crystal & space group & case & theory & density of electronic states g(E) within roughly 0.2 eV on either side of the Fermi level [states/eV per atom] & E(ε) − E(0) [meV atom⁻¹] & stress along the uniaxial loading direction (positive for tension) [GPa] \\
\hline
Al4 Co1 Ru2 & R-3m, No. 166 & +1% uniaxial strain along [11-20] & DFT-HSE06 & 0.283 & 1.002 & 2.227 \\